## wurtzite AlSb (space group P63mc), (11-20) surface, 6.5 Å film
r2SCAN results
conduction band minimum below the vacuum level: 4.46 eV
measured: AlSb (zincblende, F-43m): electron affinity 3.65 eV

## Nb2O5 (space group No. 11), atomically thin sheet, 2-layer-thick film
PBE results
conduction band minimum below the vacuum level: 6.55 eV
measured: Nb2O5 (phase not stated): electron affinity 4.25 eV